r2SCAN+rVV10 gives the (01-15) surface of InF3 (R-3c) (remark: may be polar) a γ_surf of 1.2 J/m².
phonons alone in PBEsol, with the spins held in order, at 300 K predicts that Pt7Co3 (C2/m, monoclinic) has a phonon-limited electron mean free path at 300 K of 12.0 nm and a phonon-limited electrical resistivity at 300 K of 12.14 micro-ohm cm.
r2SCAN+rVV10 gives CdMoO2(PO4) (P21/c) a shear modulus μ of 51 GPa and a modulus of elasticity in tension of 134 GPa.
BSE on r2SCAN predicts that Bi2Si3O9 (P63/m, hexagonal) has a X-ray linear dichroism (XLD) at the oxygen K edge of 0.85 Mb and a Bethe-Salpeter exciton binding energy Eb of the first O 1s absorption peak of 0.4 eV.
r²SCAN gives Nb3B4(015) (Immm, orthorhombic) a γ_surf of 2.9 J/m².
r2SCAN+rVV10 predicts that Si-wadeite (potassium tetrasilicate) has an enthalpy of formation of -2.9 eV atom⁻¹. Experiment gives K2Si4O9 (phase not stated) a formation enthalpy of -1035 kcal/mol (298 K, crystalline, from the elements).
r²SCAN predicts that rock-salt LaSe (Fm-3m) has an intrinsic resistivity at 300 K of 22 micro-ohm cm. When it is measured, the resistivity is 50 μΩ cm (NaCl type).
r²SCAN gives SrLi2Br4 (Pnma, orthorhombic) an enthalpy of formation of -2.0 eV atom⁻¹.
r2SCAN+U predicts that Fe4O3F5 (Cmcm, orthorhombic) has a shear modulus μ of 58 GPa and a modulus of elasticity in tension of 155 GPa.
r²SCAN gives GaAgY (C2/m, monoclinic) a total magnetic moment per atom of 0.0 μB per atom.
linear response in PBEsol predicts that tetratin triphosphide (Sn4P3) (R-3m, rhombohedral) has a λe-ph of 0.40.
r2SCAN+DMFT at 600 K with no U on the anions, paramagnetic, at long wavelengths predicts that ZnMnCl4 (R-3m) has a static electronic refractive index (DFT+DMFT) of 1.87.
AMSET (on HSE06's bands) gives InSb3S6 (R3m) an electron mobility (μe) in the PD of 112.1 cm2/V·s and a mobility μp of holes in the photodiode material of 26.6 cm2/V·s.
Boltzmann equation in the hybrid HSE06 predicts that CdHgMg2S4 (I-42m, tetragonal) (temperature: 300) has an average κL at 300 K (HSE06, BTE) of 4.90 W/m-K, a phonon thermal conductivity κph in the direction where it is lowest, from the Boltzmann equation with HSE06 at 300 K of 2.94 W/m-K, a max-to-min anisotropy ratio of the phonon thermal conductivity at 300 K from HSE06 BTE calculations of 2.00, a mean ratio of phonon linewidth to phonon frequency at 300 K from the Boltzmann equation with HSE06 force constants of 2.05 % and a ratio of coherences' conductivity κC to total lattice thermal conductivity at 300 K (Boltzmann equation, HSE06) of 2.53 %.
HSE predicts that CuY2TlS4 (Cmcm, orthorhombic) has a birefringence at 248 nm from the HSE06 band structure of 0.430 and a n(248 nm, HSE06) of 2.91.
r²SCAN gives Mn2SiS4 olivine a maximum atomic magnetic moment μ_max of 4.34 μ_B, a magnetization of 0.00 T and an energy of the lowest non-ferromagnetic order relative to the ferromagnetic state of -64 meV per magnetic atom.